Task: estimate the PET-OMAD-S (machine-learned potential) result for tetragonal MgBeSi2As4 [#82].
Answer: formation enthalpy -0.2 eV per atom

Task: estimate the PET-MAD-S 1.6+D3(BJ) (machine-learned potential) result for monoclinic Hf2ZrSnS8 [#12].
Answer: formation enthalpy -1.6 eV per atom